A Zn atom (neighbours O at 1.88, 1.92, 2.07 and 2.18 Å; H at 1.74 Å; nearest metal Zn at 2.72 Å; 1.74 Å from the defect) at an O vacancy holding two H (charge +1; as two H on metals; the missing O was bonded to 2 In and 2 Zn; nearest metals In at 2.0 Å, In at 2.2 Å, Zn at 2.2 Å, Zn at 2.3 Å and Ga at 3.4 Å) in a-InGaZnO4 at a low density of 5.24 g/cm³ was studied in HSE06 on r2SCAN geometries (remark: a learned potential made the glass; this form is never the stable one in HSE06), where its s-orbital spin population in the atom's PAW sphere equals -0.014 electrons, its on-site p spin magnetisation within the PAW radius equals 0.001 electrons and its d contribution to the atomic spin moment inside the PAW sphere equals 0.078 electrons.

An In atom (neighbours O at 2.11, 2.14, 2.16, 2.20, 2.22 and 2.28 Å; nearest metal Zn at 2.92 Å; 2.82 Å from the defect) at interstitial H (charge 0; as H on metal; nearest metals Zn at 1.7 Å, In at 2.0 Å, Zn at 2.3 Å, In at 2.8 Å and In at 2.9 Å) in amorphous In-Zn-O with In:Zn = 1:2 was studied in HSE06 on r2SCAN geometries (remark: a learned potential made the glass; the structure isn't a minimum in HSE06; this form is never the stable one in HSE06), where its s-orbital spin population in the atom's PAW sphere equals -0.002 electrons, its on-site p spin magnetisation within the PAW radius equals -0.002 electrons and its d contribution to the atomic spin moment inside the PAW sphere equals -0.001 electrons.

A Zn atom (neighbours O at 1.93, 1.96, 2.02 and 2.24 Å; nearest metal Ga at 2.89 Å; 4.42 Å from the defect) at an O vacancy holding one H (charge 0; as H on metal; the missing O was bonded to 3 Ga; nearest metals Ga at 1.9 Å, Ga at 1.9 Å, Ga at 2.0 Å, Ga at 3.6 Å and Zn at 3.7 Å) in amorphous Ga-Zn oxide (Ga:Zn = 5:1) was studied in LAK on r2SCAN geometries (remark: a learned potential made the glass; this form is never the stable one in HSE06), where its s-orbital spin population in the atom's PAW sphere equals 0.003 electrons, its on-site p spin magnetisation within the PAW radius equals 0.002 electrons and its d contribution to the atomic spin moment inside the PAW sphere equals 0.002 electrons.

An In atom (neighbours O at 2.05, 2.06, 2.06 and 2.32 Å; H at 2.35 Å; nearest metal Ga at 3.15 Å; 2.35 Å from the defect) at an O vacancy holding one H (charge 0; as H on metal; the missing O was bonded to 3 In and 1 Ga; nearest metals In at 2.1 Å, In at 2.4 Å, Ga at 2.6 Å, In at 3.0 Å and In at 3.0 Å) in amorphous In-Ga-Zn oxide (In:Ga:Zn = 4:1:1) was studied in DFT (r2SCAN) (remark: a learned potential made the glass; this form is never the stable one in HSE06), where its s-orbital spin population in the atom's PAW sphere equals 0.011 electrons, its on-site p spin magnetisation within the PAW radius equals 0.027 electrons and its d contribution to the atomic spin moment inside the PAW sphere equals 0.014 electrons.

A Zn atom (neighbours O at 1.82 and 1.97 Å; nearest metal Ga at 2.58 Å; 1.52 Å from the defect) with the most spin in its sphere at an O vacancy (charge +1; the missing O was bonded to 1 Ga and 2 Zn; nearest metals Zn at 1.5 Å, Ga at 2.0 Å, Zn at 2.8 Å, Ga at 3.0 Å and Zn at 3.1 Å) in amorphous Ga-Zn oxide (Ga:Zn = 2:1) was studied in HSE06 on r2SCAN geometries (remark: a learned potential made the glass; this form is never the stable one in HSE06), where its s-orbital spin population in the atom's PAW sphere equals 0.090 electrons, its on-site p spin magnetisation within the PAW radius equals 0.073 electrons and its d contribution to the atomic spin moment inside the PAW sphere equals 0.016 electrons.

Within LAK on r2SCAN geometries, an In atom (neighbours O at 2.13, 2.14, 2.23, 2.23, 2.25 and 2.43 Å; nearest metal Zn at 3.29 Å; 3.11 Å from the defect) at interstitial H (charge 0; as H on metal; nearest metals Ga at 1.8 Å, Zn at 2.6 Å, Zn at 2.7 Å, Ga at 2.7 Å and In at 3.1 Å) in amorphous In-Ga-Zn-O (In:Ga:Zn = 5:1:6) (remark: a learned potential made the glass; this form is never the stable one in HSE06) is found to have a s-orbital spin population in the atom's PAW sphere of -0.002 electrons, an on-site p spin magnetisation within the PAW radius of -0.003 electrons and a d contribution to the atomic spin moment inside the PAW sphere of 0.000 electrons.

A Zn atom (neighbours O at 1.93, 1.95, 2.01 and 2.17 Å; nearest metal In at 2.97 Å; 2.18 Å from the defect) at an O vacancy (charge +1; the missing O was bonded to 3 In and 1 Zn; nearest metals In at 2.1 Å, Zn at 2.2 Å, In at 2.3 Å, In at 2.5 Å and Ga at 3.3 Å) in amorphous In-Ga-Zn-O (In:Ga:Zn = 2:1:1) was studied in HSE06 on r2SCAN geometries (remark: a learned potential made the glass; it may ionize in a larger cell; this form is never the stable one in HSE06), where its s-orbital spin population in the atom's PAW sphere equals 0.008 electrons, its on-site p spin magnetisation within the PAW radius equals 0.004 electrons and its d contribution to the atomic spin moment inside the PAW sphere equals 0.003 electrons.

An H atom (neighbours Ga at 1.58 Å (which has 3 O), Zn at 2.02 Å (3 O), Zn at 2.12 Å (4 O); nearest O at 2.38 and 2.72 Å) at an O vacancy holding one H (charge 0; as H on metal; the missing O was bonded to 1 Ga and 3 Zn; nearest metals Ga at 1.8 Å, Zn at 2.0 Å, Zn at 2.0 Å, Zn at 2.6 Å and In at 3.3 Å) in amorphous In-Ga-Zn-O (In:Ga:Zn = 1:3:6) was studied in HSE06 on r2SCAN geometries (remark: a learned potential made the glass; this form is never the stable one in HSE06), where its s-orbital spin population in the atom's PAW sphere equals 0.001 electrons.

An In atom (neighbours O at 2.03, 2.16, 2.16, 2.16 and 2.20 Å; nearest metal In at 2.98 Å; 2.66 Å from the defect) at an O vacancy (charge +1; the missing O was bonded to 3 In; nearest metals In at 1.9 Å, In at 2.1 Å, In at 2.7 Å, Zn at 3.2 Å and In at 3.6 Å) in amorphous In-Ga-Zn oxide (In:Ga:Zn = 3:1:1) was studied in LAK on r2SCAN geometries (remark: a learned potential made the glass; this form is never the stable one in HSE06), where its s-orbital spin population in the atom's PAW sphere equals -0.001 electrons, its on-site p spin magnetisation within the PAW radius equals -0.002 electrons and its d contribution to the atomic spin moment inside the PAW sphere equals 0.000 electrons.

Within DFT (r2SCAN), an O atom (neighbours Ga at 1.88 Å (which has 4 O), In at 2.22 Å (5 O), In at 2.23 Å (6 O), In at 2.37 Å (6 O); 3.46 Å from the defect) at an O vacancy (charge +1; the missing O was bonded to 2 In and 1 Ga; nearest metals In at 1.9 Å, In at 2.0 Å, Ga at 2.3 Å, Ga at 3.6 Å and Ga at 3.6 Å) in amorphous In-Ga-O with In:Ga = 1:1 (remark: a learned potential made the glass; this form is never the stable one in HSE06) is found to have a s-orbital spin population in the atom's PAW sphere of 0.005 electrons and an on-site p spin magnetisation within the PAW radius of 0.041 electrons.

An In atom (neighbours O at 2.08, 2.14, 2.16, 2.17 and 2.19 Å; H at 2.43 Å; nearest metal Zn at 3.05 Å; 2.43 Å from the defect) at interstitial H (charge 0; as H on metal; nearest metals Zn at 1.7 Å, Zn at 1.8 Å, In at 2.4 Å, Zn at 3.2 Å and In at 3.3 Å) in amorphous In-Zn-O with In:Zn = 1:1 was studied in LAK on r2SCAN geometries (remark: a learned potential made the glass; the structure isn't a minimum in HSE06; this form is never the stable one in HSE06), where its s-orbital spin population in the atom's PAW sphere equals -0.002 electrons, its on-site p spin magnetisation within the PAW radius equals -0.002 electrons and its d contribution to the atomic spin moment inside the PAW sphere equals 0.002 electrons.

Within LAK on r2SCAN geometries, an In atom (neighbours O at 2.15, 2.17 and 2.18 Å; H at 1.96 Å; nearest metal In at 2.99 Å; 1.79 Å from the defect) with the most spin in its sphere at an O vacancy holding one H (charge 0; as H on metal; the missing O was bonded to 2 In and 1 Zn; nearest metals In at 1.8 Å, Zn at 2.0 Å, In at 2.2 Å, In at 3.5 Å and Ga at 3.5 Å) in amorphous In-Ga-Zn oxide (In:Ga:Zn = 4:2:3) (remark: a learned potential made the glass; it may ionize in a larger cell; this form is never the stable one in HSE06) is found to have a s-orbital spin population in the atom's PAW sphere of 0.082 electrons, an on-site p spin magnetisation within the PAW radius of 0.059 electrons and a d contribution to the atomic spin moment inside the PAW sphere of 0.008 electrons.

Within LAK on r2SCAN geometries, an In atom (neighbours O at 2.10, 2.14, 2.20, 2.26, 2.27 and 2.31 Å; nearest metal Zn at 3.28 Å; 4.74 Å from the defect) at an O vacancy (charge +1; the missing O was bonded to 1 In, 1 Ga and 2 Zn; nearest metals Ga at 1.7 Å, Zn at 2.2 Å, In at 2.4 Å, Zn at 2.9 Å and Ga at 3.2 Å) in amorphous In-Ga-Zn-O (In:Ga:Zn = 1:1:2) (remark: a learned potential made the glass; this form is never the stable one in HSE06) is found to have a s-orbital spin population in the atom's PAW sphere of 0.002 electrons, an on-site p spin magnetisation within the PAW radius of 0.002 electrons and a d contribution to the atomic spin moment inside the PAW sphere of 0.001 electrons.

An O atom (neighbours Ga at 1.83 Å (which has 4 O), Ga at 1.87 Å (4 O), Ga at 2.02 Å (6 O); 2.6 Å from the defect) at interstitial H (charge 0; as unbonded H; nearest metals Ga at 2.6 Å, Ga at 2.9 Å, Ga at 2.9 Å, Ga at 2.9 Å and Ga at 3.0 Å) in amorphous Ga2O3 (a-Ga2O3) was studied in DFT (r2SCAN) (remark: a learned potential made the glass; the structure isn't a minimum in HSE06; this form is never the stable one in HSE06), where its s-orbital spin population in the atom's PAW sphere equals 0.002 electrons and its on-site p spin magnetisation within the PAW radius equals 0.032 electrons.

Within DFT (r2SCAN), a Ga atom (neighbours O at 1.83, 1.90, 2.01, 2.03 and 2.07 Å; nearest metal Ga at 2.98 Å; 2.09 Å from the defect) at an O vacancy (charge +1; the missing O was bonded to 1 In and 3 Ga; nearest metals Ga at 2.1 Å, In at 2.1 Å, Ga at 2.2 Å, Ga at 2.4 Å and Ga at 3.2 Å) in amorphous In-Ga-O with In:Ga = 1:2 (remark: a learned potential made the glass; it may ionize in a larger cell; this form is never the stable one in HSE06) is found to have a s-orbital spin population in the atom's PAW sphere of 0.008 electrons, an on-site p spin magnetisation within the PAW radius of 0.006 electrons and a d contribution to the atomic spin moment inside the PAW sphere of 0.001 electrons.

A Zn atom (neighbours O at 1.86, 1.92 and 1.97 Å; nearest metal Zn at 2.84 Å; 1.97 Å from the defect) at an O vacancy (charge +1; the missing O was bonded to 1 Ga and 3 Zn; nearest metals Zn at 1.9 Å, Zn at 2.0 Å, Zn at 2.1 Å, Ga at 2.1 Å and Ga at 3.2 Å) in amorphous Ga-Zn-O with Ga:Zn = 1:1 was studied in HSE06 on r2SCAN geometries (remark: a learned potential made the glass; this form is never the stable one in HSE06), where its s-orbital spin population in the atom's PAW sphere equals 0.011 electrons, its on-site p spin magnetisation within the PAW radius equals 0.018 electrons and its d contribution to the atomic spin moment inside the PAW sphere equals 0.010 electrons.

Within HSE06 on r2SCAN geometries, an In atom (neighbours O at 2.05, 2.06 and 2.11 Å; nearest metal In at 3.09 Å; 2.18 Å from the defect) at an O vacancy (charge +1; the missing O was bonded to 4 In; nearest metals In at 2.1 Å, In at 2.2 Å, In at 2.3 Å, In at 2.7 Å and Ga at 3.6 Å) in amorphous In-Ga-O with In:Ga = 2:1 (remark: a learned potential made the glass; this form is never the stable one in HSE06) is found to have a s-orbital spin population in the atom's PAW sphere of 0.043 electrons, an on-site p spin magnetisation within the PAW radius of 0.044 electrons and a d contribution to the atomic spin moment inside the PAW sphere of 0.016 electrons.

A Zn atom (neighbours O at 1.89, 1.97 and 2.01 Å; nearest metal Zn at 2.58 Å; 2.1 Å from the defect) at an O vacancy (charge +1; the missing O was bonded to 4 Zn; nearest metals Zn at 1.6 Å, Zn at 2.1 Å, Zn at 2.7 Å, Zn at 2.7 Å and Ga at 3.2 Å) in amorphous Ga-Zn oxide (Ga:Zn = 1:5) was studied in DFT (r2SCAN) (remark: a learned potential made the glass; this form is never the stable one in HSE06), where its s-orbital spin population in the atom's PAW sphere equals 0.053 electrons, its on-site p spin magnetisation within the PAW radius equals 0.061 electrons and its d contribution to the atomic spin moment inside the PAW sphere equals 0.006 electrons.

A Zn atom (neighbours O at 1.91, 1.97, 2.03, 2.09 and 2.47 Å; nearest metal In at 2.91 Å; 4.85 Å from the defect) at an O vacancy (charge +1; the missing O was bonded to 2 In and 1 Ga; nearest metals In at 1.7 Å, Ga at 1.8 Å, In at 2.5 Å, Ga at 2.9 Å and Zn at 3.0 Å) in amorphous In-Ga-Zn-O (In:Ga:Zn = 2:3:1) was studied in LAK on r2SCAN geometries (remark: a learned potential made the glass; this form is never the stable one in HSE06), where its s-orbital spin population in the atom's PAW sphere equals 0.004 electrons, its on-site p spin magnetisation within the PAW radius equals 0.004 electrons and its d contribution to the atomic spin moment inside the PAW sphere equals 0.002 electrons.

Within DFT (r2SCAN), a Ga atom (neighbours O at 1.93, 1.94, 1.99 and 2.09 Å; nearest metal Zn at 2.90 Å; 1.97 Å from the defect) with the most spin in its sphere at an O vacancy (charge +1; the missing O was bonded to 1 In, 1 Ga and 1 Zn; nearest metals Ga at 2.0 Å, Zn at 2.0 Å, In at 2.9 Å, Ga at 3.1 Å and Ga at 3.2 Å) in amorphous In-Ga-Zn-O (In:Ga:Zn = 1:2:1) (remark: a learned potential made the glass; this form is never the stable one in HSE06) is found to have a s-orbital spin population in the atom's PAW sphere of 0.093 electrons, an on-site p spin magnetisation within the PAW radius of 0.101 electrons and a d contribution to the atomic spin moment inside the PAW sphere of 0.008 electrons.

An In atom (neighbours O at 2.08, 2.09, 2.15, 2.16 and 2.33 Å; nearest metal Zn at 3.11 Å; 3.46 Å from the defect) at interstitial H (charge 0; as H on metal; nearest metals Zn at 1.7 Å, Zn at 1.8 Å, Zn at 2.5 Å, Zn at 2.8 Å and Zn at 2.8 Å) in amorphous In-Zn-O with In:Zn = 1:3 was studied in DFT (r2SCAN) (remark: a learned potential made the glass; the structure isn't a minimum in HSE06; this form is never the stable one in HSE06), where its s-orbital spin population in the atom's PAW sphere equals -0.001 electrons, its on-site p spin magnetisation within the PAW radius equals -0.001 electrons and its d contribution to the atomic spin moment inside the PAW sphere equals 0.000 electrons.

Within LAK on r2SCAN geometries, an In atom (neighbours O at 2.16, 2.17, 2.18, 2.20, 2.22 and 2.31 Å; nearest metal Zn at 3.20 Å; 4.37 Å from the defect) at an O vacancy (charge +1; the missing O was bonded to 2 In and 1 Ga; nearest metals In at 1.8 Å, In at 2.1 Å, Ga at 2.3 Å, In at 3.0 Å and Ga at 3.4 Å) in amorphous In-Ga-Zn-O (In:Ga:Zn = 3:2:1) (remark: a learned potential made the glass; it may ionize in a larger cell; this form is never the stable one in HSE06) is found to have a s-orbital spin population in the atom's PAW sphere of 0.002 electrons, an on-site p spin magnetisation within the PAW radius of -0.001 electrons and a d contribution to the atomic spin moment inside the PAW sphere of 0.000 electrons.

Within LAK on r2SCAN geometries, an O atom (neighbours Ga at 1.85 Å (which has 3 O), Ga at 1.88 Å (5 O), Zn at 2.11 Å (4 O), Zn at 2.14 Å (5 O); 3.43 Å from the defect) at an O vacancy (charge +1; the missing O was bonded to 1 In, 1 Ga and 1 Zn; nearest metals Ga at 1.9 Å, Zn at 2.1 Å, Zn at 2.6 Å, In at 3.0 Å and Ga at 3.7 Å) in amorphous In-Ga-Zn-O (In:Ga:Zn = 2:1:2) (remark: a learned potential made the glass; this form is never the stable one in HSE06) is found to have a s-orbital spin population in the atom's PAW sphere of 0.004 electrons and an on-site p spin magnetisation within the PAW radius of 0.058 electrons.